First-principles data

## CaCoGe₃ [I4mm, no. 107]
r2SCAN results
Drude plasma frequency: 3.85 eV
rms band velocity at the Fermi level: 5.32 ×10⁵ m/s
ρλ: 18.2 ×10⁻¹⁶ Ω m²
lowest plasma frequency ωp: 3.40 eV
maximum plasma energy ħω_p: 4.62 eV
electrical resistivity times electron mean free path (ρ·λ) for transport along the best axis: 13.0 ×10⁻¹⁶ Ω m²

## NaRuF₅ [C2/c, no. 15]
HSE06 results
computed direct band gap: 2.77 eV

## Ac₂AuP₂O [C2/m, no. 12]
r2SCAN results
closest P–P contact distance: 2.24 angstrom
Au–P nearest-neighbor distance: 2.44 angstrom
Ac–O nearest-neighbor distance: 2.50 angstrom

## Mg₂ZrIr₂ [Cmmm, no. 65]
r2SCAN results
hyperbolic bandwidth: 0.09 eV
mean ε2 over 800–2500 nm (interband only, no Drude term): 26

## (C4H10N2)(C6H6O2) [P-1]
r2SCAN+SOC results
electronic band gap at the r2SCAN+SOC level: 3.34 eV

## CoAu₂F₈ [C2/m, no. 12]
r2SCAN+U+rVV10 results
3d orbital population per Co atom (occupied states): 6.7
barycentre of the filled part of the Co 3d band referenced to the Fermi energy: -5.51 eV
5d orbital population per Au atom (occupied states): 8.9
barycentre of the filled part of the Au 5d band referenced to the Fermi energy: -3.21 eV
2p orbital population per F atom (occupied states): 5.6
barycentre of the filled part of the F 2p band referenced to the Fermi energy: -3.97 eV

## La₂MgZn₃Ge₄ [P4̄m2, no. 115]
r2SCAN results
450 nm reflectance: 57 %
550 nm reflectance: 55 %
633 nm reflectance: 54 %
650 nm reflectance: 54 %

## K₃ErBi₂S₆ [C2/m, no. 12]
r2SCAN+rVV10 results
atomic volume: 26 Å³/atom

## Ca₂TeO₅ [C2/c, no. 15]
r2SCAN results
E_f: -2.3 eV per atom

## SrMn₂Sb₂ [P3̄m1, no. 164]
r2SCAN+rVV10 results
∂Eg/∂p: -48.6 meV/GPa
computed band gap volume deformation potential: 2.25 eV
computed direct band gap deformation potential ∂Eg,dir/∂ln V: 1.84 eV
log-log slope of magnetic moment versus volume: 0.21
bulk modulus (K): 46.3 GPa

## Co₂(PO₄)Cl [C2/c, no. 15]
r2SCAN+U results
3p orbital population per Cl atom (occupied states): 5.6
occupied Cl 3p band centre relative to the VBM: -2.72 eV

## HfNi14Ga [P4/mmm]
r2SCAN results
closest Ni–Ni contact distance: 2.43 angstrom
Hf–Ni nearest-neighbor distance: 2.51 angstrom
Ni–Ga nearest-neighbor distance: 2.51 angstrom